{"compound": "am-SiO2 with a surface OH concentration of 4.1 per nm²", "system": "Si atom (in C2H6Si; bonded to 2 C, and to 2 O of the surface) of the adsorbed product of the step O-H* + O-SiMe2(NMe2)* → (O)2SiMe2* + HNMe2 (earlier: SiMe2(NMe2)2 binds at O-H and loses NMe2 as HNMe2), coverage 0.69 per nm²", "method": "PBEsol ΔSCF on r2SCAN+rVV10 geometries", "remark": "not checked against measurements; one small patch, and a learned potential made the glass; the surface is metastable, as it has a lower form; the product may have lower forms", "Si 2p3/2 core-level shift relative to Si bonded to 2 N and 2 C in gas-phase SiMe2(NMe2)2 [eV]": 1.64}